Computed values

Task: estimate the PET-OMAD-S (machine-learned potential) result for In₅As₂Sb₃ [R3m] (-0.75% isotropic strain within the (11-20) plane).
Answer: E(ε) − E(0) 0.960 meV atom⁻¹ and mean biaxial stress (tension positive) -0.642 GPa

Task: estimate the PET-OMAD-S (machine-learned potential) result for In₂GaAlSb₄ [Amm2].
Answer: formation energy per atom -0.09 eV per atom

Q: What does HSEsol give for LaAu2Pt3 [Cmmm]?
A: The cell volume per atom is 19.1 Å³/atom.

Task: estimate the BLYP result for TiAsH [F-43m].
Answer: mean density of states in a window of roughly ±0.2 eV centred on EF 0.773 states/eV per atom and mean Fermi speed 1.859 10⁵ m/s

Q: What does DD-PBE0 give for ScAlN₂ [P3m1]?
A: The calculated Eg (direct) is 4.507 eV.

Q: What does GGA-PBEsol give for InGaSTe₂ [Cc] (-1.5% isotropic strain within the (001) plane)?
A: The E(ε) − E(0) is 2.659 meV atom⁻¹ and the mean biaxial stress (tension positive) is -0.993 GPa.

Q: What does GFN1-xTB (tight binding) give for rock-salt titanium(III) nitride (-2.4% isotropic strain within the (111) plane)?
A: The E(ε) − E(0) is 12.78 meV atom⁻¹ and the mean biaxial stress (tension positive) is -10.12 GPa.

Task: estimate the DFT-LDA result for BaSrAsI [R3m] (-0.8% biaxial strain in the (11-20) plane).
Answer: calculated band gap 1.03 eV

Q: What does GGA-PBEsol give for NaGaIn₂Br₆ [R-3]?
A: The hole eff. mass (directional harmonic avg.) is 1.276 m_0, the Voigt–Reuss–Hill shear modulus is 5.03 GPa, the VRH-averaged elastic modulus E is 13.62 GPa, the elastic stiffness constant C11 is 23.94 GPa and the elastic stiffness constant C12 is 14.88 GPa.

Task: estimate the GGA-PBEsol result for MoVN₂ [P-6].
Answer: resistivity ρ at 300 K 12.1 μΩ·cm

Task: estimate the r²SCAN result for Sn₃SiGe₄ [Cm] (-3% uniaxial strain parallel to [001]).
Answer: lowest Γ-point phonon frequency excluding acoustic modes (imaginary reported as negative) 35.37 cm^-1

Q: What does r²SCAN give for Al₅As₄Sb [R3m]?
A: The me* is 0.33 m_0.

Task: estimate the GFN1-xTB (tight binding) result for Pb3MgSe4 [R-3m].
Answer: Voigt–Reuss–Hill shear modulus 31.17 GPa, VRH-averaged elastic modulus E 82.88 GPa, elastic stiffness constant C11 114.0 GPa, elastic stiffness constant C12 57.58 GPa, elastic stiffness constant C13 68.49 GPa and elastic stiffness constant C33 112.6 GPa

Task: estimate the rVV10 result for Hg₂Br₃I [Cm] (at 2 gigapascals).
Answer: lowest Γ-point phonon frequency excluding acoustic modes (imaginary reported as negative) 20.25 cm^-1

Task: estimate the PET-OMat-S (machine-learned potential) result for Ru₂IrNi₂Al₅ [P4mm] (-3% uniaxial strain parallel to [100]).
Answer: E(ε) − E(0) 8.032 meV atom⁻¹ and tension-positive uniaxial stress -6.753 GPa

Q: What does r2SCAN+D3(BJ) give for Hf3TaS6Te2 [C2/m]?
A: The formation energy per atom is -1.46 eV per atom.

Q: What does PET-OMAD-S (machine-learned potential) give for In3P2As [Imm2]?
A: The Voigt–Reuss–Hill shear modulus is 29.38 GPa, the VRH-averaged elastic modulus E is 75.96 GPa, the Poisson's ratio from the Hill-averaged bulk and shear moduli is 0.293, the Vickers hardness (empirical model) is 4.437 GPa, the vL (polycrystal) is 4.448 km s⁻¹ and the shear sound speed (polycrystalline) is 2.409 km s⁻¹.

Task: estimate the revTPSS result for CsAlO₂ (caesium aluminate) [I4₁/amd].
Answer: formation energy per atom -2.56 eV per atom

Task: estimate the r²SCAN result for BeMg3Te3S [Cm].
Answer: formation energy per atom -1.02 eV per atom

Task: estimate the PET-MAD-S 1.6 (machine-learned potential) result for Hf₃Sb [Pm-3n] (constrained to the Ti₃Sb lattice).
Answer: lowest Γ-point phonon frequency excluding acoustic modes (imaginary reported as negative) 104.5 cm^-1

Task: estimate the r²SCAN result for Sr₄SnTe₅ [I4/mmm] (+0.75% uniaxial strain parallel to [001]).
Answer: strain averaged over the two transverse directions -0.080 %

Task: estimate the r²SCAN result for MgCdZnTe₂Se [C2].
Answer: cell volume per atom 30.1 Å³/atom

Task: estimate the GGA-PBEsol result for ZnLaNi2As2 [P-3m1].
Answer: resistivity ρ at 300 K 58.3 μΩ·cm

Q: What does GGA-PBEsol give for AlVO₄ (aluminium orthovanadate) [C2/m] (remark: doubtful)?
A: The me* is 2.16 m_0.

Q: What does r²SCAN give for Sc3VRu4 [P4/mmm]?
A: The resistivity ρ at 300 K is 6.9 μΩ·cm.

Task: estimate the GGA-PBEsol result for CaSnTe₂ [P4/mmm] (remark: doubtful: the gap is so narrow that the bands may be inverted).
Answer: me* 0.08 m_0

Q: What does GGA-PBEsol give for Mg2Hg2Se3S [Pm]?
A: The Voigt–Reuss–Hill shear modulus is 14.86 GPa, the VRH-averaged elastic modulus E is 40.62 GPa, the Γ-point frequency of the computational cell's topmost phonon branch is 331.8 cm^-1, the excess enthalpy over a mechanical mixture of Pmn21 MgHgSe₂ and Pmn21 MgHgS₂ is 14.78 meV atom⁻¹, the Poisson's ratio from the Hill-averaged bulk and shear moduli is 0.366 and the vL (polycrystal) is 3.543 km s⁻¹.

Q: What does mBEEF give for Ba₂GaVO₆ [Fm-3m]?
A: The formation energy per atom is -2.71 eV per atom.

Q: What does HISS give for Ta₆GaSb [Pm-3]?
A: The calculated band gap is 0.00 eV.

Q: What does r²SCAN give for Pt₅Au [P4/mmm] (at 5 gigapascals)?
A: The relative volume change is -1.918 %.

Task: estimate the HSE result for AlB2-type scandium diboride (+1.6% isotropic strain within the (0001) plane).
Answer: calculated band gap 0.00 eV
In the lab, unstrained ScB2 (P6/mmm) shows a band gap of 0 eV (a metal, no gap).

Task: estimate the GGA-PBEsol result for W₃NbMo₂Ru₃Ni₃ [P-1] (remark: doubtful: the average over energy may be far from the value at the Fermi level itself, and can even change the other way).
Answer: mean density of states in a window of roughly ±0.4 eV centred on EF 0.656 states/eV per atom